According to DFT (r2SCAN), La2CuIn7 (space group P4mm, tetragonal) has an unscreened plasma frequency of 3.24 eV, a vF,rms of 6.03 ×10⁵ m/s, a product of resistivity and mean free path of 30.6 ×10⁻¹⁶ Ω m², a lowest free-carrier plasma energy of 2.10 eV, a maximum plasma frequency of 3.68 eV and a ρλ along the most favorable axis of 24.8 ×10⁻¹⁶ Ω m².